According to r2SCAN, GdY3Au4 (Im-3m) has a cell volume per atom of 23.2 Å³ per atom.
At the r2SCAN level, Mn2Co5P (P4/mmm) shows a cell volume per atom of 11.2 Å³ per atom.